Simulation summary

Si→P substitution at the coincident-site-lattice interface of C54 TiSi2(001) and TaN(0001) (WC type, Ta-terminated), 1.38 nm² per solute atom, 7:19 coincidence of surface unit cells, 4.2° in-plane rotation, strain in TaN of -1.2% and -1.8%, a-axis shortest and c-axis longest | DFT-r2SCAN (remark: not checked against measurements; an idealized interface, with no sites tried inside the TaN; the host has moments that may be an artifact; the conductor would break within itself first) | free-surface segregation energy from a substitutional site in bulk TiSi2 (negative if bound) (solute on the TiSi2 fracture surface) -0.57 eV
Ru-for-Si substitutional defect at the coincidence heterointerface between C54 TiSi2(001) and bcc Ta(110), solute coverage of one atom per 1.18 nm², 6 surface cells matched to 15, twisted by 10.7°, Ta under 1.6% and 0.2% strain, shortest axis taken as a and longest as c | DFT-r2SCAN (remark: not checked against measurements; an idealized interface, with no sites tried inside the Ta; the conductor would break within itself first) | free-surface segregation energy from a substitutional site in bulk TiSi2 (negative if bound) (solute on the TiSi2 fracture surface) -2.33 eV